{"compound": "ordered GaTe0.5Se0.5", "space_group": "#187", "system": "0% unlike-species pairs, P-6m2 ordering", "method": "vdW-DF-cx", "remark": "doubtful: it includes the strain energy of another functional's geometry", "ΔH_f [eV atom⁻¹]": -0.40}
{"compound": "CaCu2S2", "space_group": "#164", "method": "RPA@r2SCAN", "ΔH_f [eV atom⁻¹]": -1.18}